Calculated properties

Formula & Space group & Method & Result \\
\hline
monoclinic Al4(P2S6)3 & C2 & r2SCAN+rVV10 & nearest-neighbour P–S distance 2.00 Å; nearest-neighbour Al–S distance 2.42 Å \\
MgB2C2 & Cmce & r²SCAN & nearest-neighbour B–C distance 1.56 Å; nearest-neighbour Mg–C distance 2.25 Å; nearest-neighbour Mg–B distance 2.31 Å \\